Simulation summary

With HSE06 ΔSCF on r²SCAN+rVV10 geometries, we obtain for an N atom (in C16H40N4Ta; bonded to C and Ta) of reacted Ta(NtBu)(NEt2)3 (turned into C16H40N4Ta (with H from the slab, on O)) on hydroxyl-covered monoclinic HfO2(-111) with OH densities of 2.3 nm⁻² (terminal) and 2.3 nm⁻² (bridging) (coverage 0.57 per nm²) (remark: not checked against measurements; other products may be lower) a core-level N 1s binding-energy shift (relative to N bonded to C and Ta in gaseous Ta(NtBu)(NEt2)3) of -0.19 eV. Calculations on an N atom (in C10H31N5Ta; bonded to H, 2 C and Ta; donating an H bond to O) of reacted Ta(NMe2)5 (turned into C10H31N5Ta (with H from the slab, on O)) on OH-terminated amorphous Al2O3 (7.2 OH nm⁻²) (coverage 0.45 per nm²) with r²SCAN ΔSCF on r²SCAN+rVV10 geometries (remark: not checked against measurements; one small patch, and a learned potential made the glass; the surface is metastable, as it has a lower form; other products may be lower) yield a core-level N 1s binding-energy shift (relative to N bonded to 2 C and Ta in gaseous Ta(NMe2)5, a mean over 5 such atoms) of 1.64 eV, an initial-state part of the N 1s shift (relative to N bonded to 2 C and Ta in gaseous Ta(NMe2)5, a mean over 5 such atoms) of 1.77 eV and a final-state (screening) part of the N 1s shift (relative to N bonded to 2 C and Ta in gaseous Ta(NMe2)5, a mean over 5 such atoms) of -0.13 eV. With RPBE ΔSCF on r²SCAN+rVV10 geometries, we obtain for an N atom (bonded to H, and to 3 Ru of the surface) of intact adsorbed NH on Ru(0001) with one hcp-bound O atom per four top-layer Ru atoms (2×2 periodicity) (coverage 0.99 per nm²) (remark: not checked against measurements) a core-level N 1s binding-energy shift (relative to N bonded to 3 H in gaseous NH3, after adding the adsorbate-free surface's work function) of -2.96 eV. Calculations on an N atom (in Cl3H5HfN3Ti; bonded to 2 H, Ti and Hf) of the adsorbed product of the step Hf-N-H* + TiCl4 → Hf-N-TiCl3* + HCl (earlier: HfCl4 binds at N-H and loses Cl as HCl, then NH3 replaces the grafted group's Cl with NH2, releasing HCl (three times)) on (0001) face of beta-Si3N4 bearing 6.0 NH2 and 6.0 NH species per square nanometre (coverage 0.67 per nm²) with PBEsol ΔSCF on r²SCAN+rVV10 geometries (remark: not checked against measurements; the product may have lower forms) yield a core-level N 1s binding-energy shift (relative to N bonded to 3 H in gaseous NH3) of -3.95 eV.